Simulation summary

bare Al(111) following nitrogen adsorption, 3.6 × 10¹⁴ cm⁻² N added, reaction N(g) → N(surface), 0.83 nm² cell by r2SCAN+rVV10 (remark: this method missed its lab check; a rebuilt layer, which a real surface needn't reach) -> mean ΔE_rxn from zero up to this coverage -6.50 eV
amorphous 2:2:1 indium-gallium-zinc oxide, In atom (bonded to 7 O at 2.11 to 2.47 Å), defect-free, quenched sample 2 by r²SCAN (remark: such values missed their lab check, which had only other elements; a learned potential made the glass) -> nuclear quadrupole interaction constant C_Q(¹¹⁵In) 209 MHz, EFG tensor asymmetry 0.82
H/AlN(0001), with the reaction site excluded from the H coverage, reaction Al(CH3)3(g) + NH2* → NH(Al(CH3)2)* + CH4(g) (exchange with a surface group; the two bonds swap partners) at a surface Al atom, H on three top atoms in four, a neighbouring Al bears H, 1.00 nm² cell by r2SCAN+rVV10 (remark: the surface rearranged as it relaxed) -> Al–N distance for the bond formed in the reaction, in the product 1.92 Å
V_O + H + F complex near the a-HfO2/a-InGa3Zn2O8 interface, 0.7 Å into the amorphous InGa3Zn2O8 from interface 1 by HISS (remark: one site in one model; the glass itself may hold the carrier; the passivant doesn't stay bonded at the defect; the same calculation in HSE06 missed its lab check) -> (+2/0) charge transition level above the VBM of amorphous InGa3Zn2O8 3.75 eV
monoclinic HfO2, fluorine incorporated on the oxygen sublattice complexed with an oxygen vacancy (F_O–V_O), on the O site with 4 Hf neighbours at a mean 2.20 Å and the O site with 3 Hf neighbours at a mean 2.08 Å, net spin 1 μB at charge 0 and 0 μB at charge -1 by DD-r2SCAN -> ΔQ in the one-dimensional configuration coordinate diagram (0/-1) 2.16 amu^½ Å, maximum atomic displacement between charge states 0 and -1 0.09 Å
pristine TiN(100), reaction MoF6 → MoF6* (between the inhibitors) at a full inhibitor layer of butanal (bound by butanal → C4H7O* + ½ H2; 5.6 per nm²), 1.78 nm² cell by r2SCAN+rVV10 (remark: not checked against measurements; the top may be a constrained point on the way into the layer) -> transition-state energy relative to the separated reactants -0.70 eV
amorphous 4:2:3 indium-gallium-zinc oxide, In atom (with a share of the trapped electrons; neighbours O at 2.09, 2.21, 2.23, 2.35 and 2.44 Å; nearest metal In at 2.84 Å; 2.16 Å from the defect) at an O vacancy (charge 0; the missing O was bonded to 2 In and 2 Zn; nearest metals In at 1.7 Å, In at 2.2 Å, Zn at 2.2 Å, Zn at 2.6 Å and In at 3.4 Å) by r²SCAN (remark: not checked against measurements; a learned potential made the glass; with the core hole its sign may differ) -> initial-state contribution to the In 1s binding energy shift from the average over In atoms in the defect-free film 0.31 eV, change in the atom's initial-state In 1s binding energy on introducing the defect 0.17 eV
Ca/Ti co-substituted wurtzite AlN with cation-site fractions of 16.7% Ca and 16.7% Ti, (0001) film at -2% biaxial strain, one quasi-random Al32Ca8Ti8N48 cell by GGA-PBEsol (remark: not checked against measurements) -> c-axis longitudinal acoustic velocity with piezoelectric stiffening 9.02 km/s